DFT results

formula & symmetry & experiment & theory & ΔHf [eV/atom] \\
\hline
Ni3Au & P63/mmc, no. 194 & - & AM05 & 0.1 \\
SnSe & Pm-3m, no. 221 & SnSe (Pnma): formation enthalpy -21.5 kcal/mol, or -0.466 eV/atom (298 K) & optPBE-vdW & -0.2 \\